DFT results

When a C atom (bonded to 2 H and 2 C) of intact adsorbed EtCOOH on clean α-Al$_2$O$_3$(0001) (coverage = 0.73/nm2) is calculated with HSE06 ΔSCF on r²SCAN+rVV10 geometries (remark: not checked against measurements; at best metastable, as a reacted form is lower), the core-level C 1s binding-energy shift (relative to C bonded to 2 H and 2 C in gaseous EtCOOH) is -0.15 eV.
We ran r²SCAN ΔSCF on r²SCAN+rVV10 geometries on a C atom (bonded to 2 H and 2 C; C-C 1.52 to 1.53 Å) of intact adsorbed BuPO3H2 on OH-terminated m-HfO$_2$($\bar{1}$11) (terminal OH: 2.3 nm⁻², bridging OH: 2.3 nm⁻²) (coverage = 0.76/nm2) (remark: not checked against measurements; at best metastable, as a reacted form is lower) and found that its core-level C 1s binding-energy shift (relative to C bonded to 2 H and 2 C in gaseous BuPO3H2, 1.52 and 1.52 Å from its heavy neighbours) is -1.08 eV, its initial-state part of the C 1s shift (relative to C bonded to 2 H and 2 C in gaseous BuPO3H2, 1.52 and 1.52 Å from its heavy neighbours) is -0.10 eV and its final-state (screening) part of the C 1s shift (relative to C bonded to 2 H and 2 C in gaseous BuPO3H2, 1.52 and 1.52 Å from its heavy neighbours) is -0.98 eV.